crystal, symmetry, case, functional, theoretical energy band gap [eV]
ZrSnO4, P-4m2, 1 + 1 superlattice, QSGW, 4.3
1T-VTe₂, P3̄m1, -, rev-vdW-DF2, 0.0
PtAuAl, Cmmm, "(1,1) superlattice", optPBE-vdW, 0.0
CsK₂Au₃As₂, R3̄m, -, r2SCAN meta-GGA, 1.4
La2Rh2Pd2BiSbAs2, P4mm, 1 + 1 superlattice, r2SCAN meta-GGA, 0.0
ordered Rb₀.₅K₀.₅BaP, P4̄m2, "(1,1) superlattice", DFT-LDA, 0.8
La₂Y₂GePTe₂, Cmmm, "(3,3) superlattice", r2SCAN meta-GGA, 0.0
CaTlSCl, -, "sheet, bilayer, 0° twist, Tl atop S", HSE12s, 1.4